Calculated properties

Calculations on a (100)-oriented Sr$_{2}$TiPtO$_{6}$ surface (I4/m) (11.0 Å film) with HISS yield an electron affinity of 4.3 eV.
Calculations on neutral Hf on the Nb site in HfNbTe$_{4}$ (P$\bar{3}$m1) (24-atom cell, from the pure elements) with vdW-DF-cx (remark: doubtful: it includes the strain energy of another functional's geometry) yield an E$_{form}$ of -1.2 eV.